Calculated properties

crystal  space group  case  functional  work function [eV]
tetragonal MgIr₄B₄  P4₂/n, #86  (310) facet  r²SCAN  5.10